Calculated properties

* rs-MgO, R3̄m film in (111) orientation, strained +2% along both in-plane directions: r2SCAN+rVV10 (remark: not checked against measurements) mean magnesium–ligand distance 2.117 Å, length of the shortest bond to any magnesium atom 2.117 Å, Mg-site ECoN 6, maximum Mg displacement from the ideal position 0.00 Å, maximum O displacement from the ideal position 0.00 Å
* rock-salt-structured MgO with Mg-site Be substitution (1 in 16 f.u.), R3m, stress-free: r2SCAN+rVV10 (remark: not checked against measurements) mean magnesium–ligand distance 2.087 Å, length of the shortest bond to any magnesium atom 2.029 Å, Mg-site ECoN 5.9, maximum Mg displacement from the ideal position 0.09 Å, mean beryllium–ligand distance 1.671 Å, length of the shortest bond to any beryllium atom 1.670 Å